When Sn₃Se₃S (space group P2₁/m) is calculated with r²SCAN, the volume per atom is 27 Å³ per atom.